{"formula": "CoPdNi4", "sg": "F-43m", "xc": "HSE06 hybrid DFT", "remark": "doubtful", "net magnetic moment μ [μB/atom]": 1.0}